| Formula | Case | Method | θ_N-Ir-N [deg] |
|---|---|---|---|
| gaseous Ir(iPr-amd)(C2H4)⁺ | doublet, cation of: (N,N'-diisopropylacetamidinato)(ethylene)iridium | ωB97X-D3(BJ) | 65 |